Calculated properties

orthorhombic Ce1 Ir1 Sb1 (Pnma), v_Ce⁰ center, 24-atom host supercell, chemical potentials taken from the elemental phases | HSE06 hybrid DFT (remark: doubtful: it includes the strain energy of another functional's geometry) | ΔEf 4.27 eV
tetragonal Ag1 Au2 Y3 (P4/mmm), v_Ag⁰ center, 24-atom host supercell, chemical potentials taken from the elemental phases | r2SCAN meta-GGA | ΔEf 1.35 eV